{"compound": "trigonal InGaP2", "space_group": "No. 156", "system": "uniaxial strain ε = -1.5% along [1-100]", "method": "DFT (r2SCAN)", "lattice parameter along the a axis [Å]": 3.961, "c-axis lattice parameter [Å]": 6.634, "mass density [g cm⁻³]": 4.496, "mean NN distance [Å]": 2.404, "minimum first-shell coordination distance d_min of Ga [Å]": 2.360, "distance from Ga to its farthest first-shell neighbor [Å]": 2.423}
{"compound": "orthorhombic Cd3HgS3Se", "space_group": "No. 38", "method": "r2SCAN+SOC", "volume [Å³ per atom]": 26}
{"compound": "trigonal NbSn3S8", "space_group": "No. 164", "system": "at 2 GPa", "method": "r2SCAN+D3(BJ)", "volume strain ε_V [%]": -5.408}
{"compound": "tetragonal WMoPt4", "space_group": "No. 123", "system": "uniaxial strain ε = +1.6% along [001]", "method": "TPSS", "remark": "doubtful", "strain energy [meV per atom]": 3.726}
{"compound": "orthorhombic Sc3Sb2Se", "space_group": "No. 71", "system": "uniaxial strain ε = -3.6% along [100]", "method": "DFT (PBEsol)", "remark": "without LO-TO splitting", "ω_max(Γ) [cm^-1]": 255}
{"compound": "rhombohedral In4GaP2Sb3", "space_group": "No. 160", "system": "+2% biaxial strain in (0001), no Poisson relaxation", "method": "SevenNet-l3i5+D3(BJ) (machine-learned potential)", "remark": "without LO-TO splitting", "ω_max(Γ) [cm^-1]": 342}
{"compound": "tetragonal Sr2AlNbO6", "space_group": "No. 123", "method": "hybrid DFT (HSE06)", "remark": "doubtful: the cell's symmetry or starting geometry may have kept it from a lower structure", "theoretical band gap [eV]": 1.9}
{"compound": "orthorhombic NbPd", "space_group": "No. 51", "method": "DFT (PBEsol)", "min. optical phonon freq. at Γ (imag. as negative) [cm^-1]": 76.23}
{"compound": "Sr2Ag3In", "space_group": "Cm", "system": "on the lattice of Ba2Ag3In", "method": "hybrid DFT (HSE06)", "density of states within about 0.2 eV of the Fermi energy [states/eV per atom]": 0.475}
{"compound": "tetragonal Ba4Mn4Sn3Ge", "space_group": "No. 107", "method": "hybrid DFT (HSE06)", "remark": "not the ground state", "theoretical band gap [eV]": 0.0}
{"compound": "tetragonal Gd2YAg2Al", "space_group": "No. 107", "method": "hybrid DFT (HSE06)", "theoretical band gap [eV]": 0.0}
{"compound": "Al5InAs6", "space_group": "P-31m", "system": "-3% uniaxial strain along [1-100]", "method": "DFT (r2SCAN)", "min. optical phonon freq. at Γ (imag. as negative) [cm^-1]": 52.78}
{"compound": "tetragonal Ta2Pb", "space_group": "No. 139", "system": "-3.6% biaxial strain in (110), no Poisson relaxation", "method": "DFT (LDA)", "min. optical phonon freq. at Γ (imag. as negative) [cm^-1]": 129.1}
{"compound": "monoclinic MnSnNi10", "space_group": "No. 12", "method": "DFT (r2SCAN)", "heat of formation [eV atom⁻¹]": -0.1}
{"compound": "tetragonal La3Zn2Sn", "space_group": "No. 123", "method": "DFT (PBEsol)", "incompressibility [GPa]": 54}
{"compound": "Mg2Zn3O5", "space_group": "I-4m2", "system": "-3% biaxial strain in the (001) plane, other dimensions held", "method": "rigid-ion Morse (force field)", "strain energy [meV per atom]": 20.66, "average in-plane stress (σ_xx + σ_yy)/2 (tensile > 0) [GPa]": -10.02}